Simulation summary

rhombohedral antimony triiodide, under biaxial strain of +2% in the (0001) plane
functional: PBE+D3
calculated smallest direct gap: 1.919 eV
observed: unstrained SbI3 (R-3): band gap = 2.3 eV

orthorhombic Au₂O₃ (gold(III) oxide) in Fdd2
functional: DFT-r2SCAN
calculated smallest direct gap: 1.543 eV